DFT results

[r2SCAN+rVV10] bare (100) face of MgO, surface O atom (bonded to 5 Mg, and to W of the adsorbate; 0.3 Å above the adsorbate-free surface's top heavy atom) beside the adsorbed product of the step WF6 → WF5* + F*, coverage 0.71 per nm² (remark: the product may have lower forms): min. O-Mg bond distance = 2.14 Å, maximum O–Mg bond length = 2.37 Å, length of the O-W bond to the adsorbed species = 2.24 Å